First-principles data

Compound; Theory; d(P–H) at the transition state for the bond being cleaved [Å]; Absolute value of the transition-state imaginary frequency, frozen slab [cm^-1]; q_Bader(ads) at the TS [e]; E_ZPE(TS) − E_ZPE(IS) [eV]
PH3* → PH2* + H* on θ-CuAl2(101) (Al/Cu-terminated); rev-vdW-DF2; 1.81; 853; -0.44; -0.12